Simulation summary

SnSi₆C (P-42m, No. 111) was studied in BLYP, where its lowest optical phonon at the zone centre (negative if imaginary) equals 108.4 cm⁻¹.
Within r²SCAN, ZnRh₃Ag₂ (P4/mmm, No. 123) is found to have a lowest optical phonon at the zone centre (negative if imaginary) of 69.82 cm⁻¹.
Within HSE06+D3, 3R-tungsten disulphide (uniaxially strained by -2.4% along [1-100], zero transverse strain) is found to have a lowest optical phonon at the zone centre (negative if imaginary) of 311.0 cm⁻¹.
MgHg2S3 (P3m1) was studied in CAM-B3LYP, where its lowest optical phonon at the zone centre (negative if imaginary) equals 22.54 cm⁻¹.